{"compound": "orthorhombic CaAcRhZn", "space_group": "Amm2", "method": "r²SCAN", "average volume per atom [Å^3/atom]": 26}
{"compound": "FeSbF4", "space_group": "C2/m", "method": "r2SCAN+U", "average volume per atom [Å^3/atom]": 17}
{"compound": "hexagonal Nb4C2PS", "space_group": "P-6m2", "method": "r²SCAN", "average volume per atom [Å^3/atom]": 14}
{"compound": "tetragonal Rb3Cd2F7", "space_group": "I4/mmm", "method": "r²SCAN", "average volume per atom [Å^3/atom]": 18}